First-principles data

We ran HSE06 on the (111) surface of Cs2KMn3F12 (C2/c) (ending in CsF (out of CsF2) over F, CsF (out of CsF2) and F, from the bulk band edges) and found that its conduction band minimum below the vacuum level is 3.58 eV.

We ran r²SCAN on SnB4S7(100) surface (Pmn2_1) (SnS-terminated, with BS2 beneath, from the bulk band edges) and found that its conduction band minimum below the vacuum level is 2.83 eV.

We ran HSE06 on CsBeAsO4(010) surface (Pna2_1) (O-terminated, with Cs, O and Be beneath, from the bulk band edges) and found that its conduction band minimum below the vacuum level is 0.61 eV.

When Ta2O5(102) surface (Pmma) (terminated by half a layer of TaO, with O beneath, from the bulk band edges) is calculated with HSE06, the conduction band minimum below the vacuum level is 3.38 eV. Experimentally, Ta2O5 (phase not stated) has an electron affinity of 3.3 eV.

When Mg3ReH7(11-20) surface (P6_3/mmc) (terminated by half a layer of H, with Mg3ReH3 beneath, from the bulk band edges) is calculated with HSE06, the conduction band minimum below the vacuum level is 1.88 eV.

We ran r²SCAN on ordered In0.5Ga1.5O3(011) surface (P-1) (Ga-terminated, with O beneath, from the bulk band edges) and found that its conduction band minimum below the vacuum level is 5.61 eV.

When RbSm3F10(111) surface (Fm-3m) (terminated by 3 F, with 3 F and RbSm3 beneath, from the bulk band edges) is calculated with r²SCAN (remark: 4f levels left out), the conduction band minimum below the vacuum level is 1.24 eV.

We ran r²SCAN on DyAsTe(102) surface (Pnma) (As-terminated, with Te beneath, from the bulk band edges) (remark: 4f levels left out) and found that its conduction band minimum below the vacuum level is 4.71 eV.

When BaFe2(P2O7)F2(100) surface (Pmmn) (terminated by half a layer of Fe, with 2 O beneath, from the bulk band edges) is calculated with HSE06, the conduction band minimum below the vacuum level is 1.39 eV.

When Sr(NO3)2(110) surface (Pa-3) (terminated by half a layer of O, with NO2 beneath, from the bulk band edges) is calculated with r²SCAN, the conduction band minimum below the vacuum level is 3.78 eV.

When Sr3Al2As4(101) surface (C2/c) (Al-terminated, with As beneath, from the bulk band edges) is calculated with r2SCAN+rVV10, the conduction band minimum below the vacuum level is 2.34 eV.

We ran r²SCAN on the (10-11) surface of LaAu3F12 (R-3c) (ending in F over F and F, from the bulk band edges) and found that its conduction band minimum below the vacuum level is 6.45 eV.

When the (100) surface of Cs3U2O6(PO4) (C2/c) (ending in O over Cs, from the bulk band edges) is calculated with HSE06, the conduction band minimum below the vacuum level is 1.93 eV.

When the (011) surface of Li2CoGeS4 (Pc) (ending in half a plane of Li over LiS, from the bulk band edges) is calculated with r²SCAN, the conduction band minimum below the vacuum level is 4.14 eV.

When ordered GaSe0.5S0.5(0001) surface (P-3m1) (Se-terminated, with Ga beneath, from the bulk band edges) is calculated with HSE06, the conduction band minimum below the vacuum level is 3.57 eV.

When the (01-12) surface of WMoF6 (R-3) (ending in 2 F over 2 F and WMo, from the bulk band edges) is calculated with r2SCAN+U, the conduction band minimum below the vacuum level is 4.47 eV.

We ran r²SCAN on IrP3O9(010) surface (P-1) (terminated by half a layer of O, with half a layer of Ir, half a layer of O and O beneath, from the bulk band edges) and found that its conduction band minimum below the vacuum level is 5.16 eV.

When the (01-15) surface of AgCoS2 (R-3m) (ending in half a plane of Ag over S, from the bulk band edges) is calculated with r²SCAN, the conduction band minimum below the vacuum level is 4.72 eV.

When the (001) surface of CsOH·3H2O (P21/c) (ending in CsH over O, from the bulk band edges) is calculated with r2SCAN+rVV10, the conduction band minimum below the vacuum level is 0.05 eV.

When CuZn2AlSe4(110) surface (I-42m) (Zn2Se2-terminated, with CuAlSe2 beneath, from the bulk band edges) is calculated with HSE06, the conduction band minimum below the vacuum level is 3.81 eV.

When MgZrN2(101) surface (I4_1/amd) (MgN-terminated, with ZrN beneath, from the bulk band edges) is calculated with r²SCAN, the conduction band minimum below the vacuum level is 3.23 eV.

We ran HSE06 on C10H4O4Pb(001) surface (P-1) (terminated by Pb (out of PbO), with O (out of HO), H (out of HO), O (out of PbO) and C beneath, from the bulk band edges) and found that its conduction band minimum below the vacuum level is 2.14 eV.

When the (10-1) surface of Hf3ZrO8 (P1) (ending in 2 O over O and Zr, from the bulk band edges) is calculated with HSE06, the conduction band minimum below the vacuum level is 1.17 eV.

When Pb4ZrTi3O12(100) surface (I4mm) (ZrTi3O8-terminated, with Pb4O4 beneath, from the bulk band edges) is calculated with HSE06, the conduction band minimum below the vacuum level is 2.63 eV.